At the LDA level, Sr8InN4 (space group No. 166) (remark: doubtful: it includes the strain energy of another functional's geometry) shows a ΔH_f of -0.8 eV atom⁻¹.
At the PBEsol level, ordered Hg0.2Zn0.8Se0.4Te0.6 (space group No. 160) shows a ΔH_f of -0.4 eV atom⁻¹.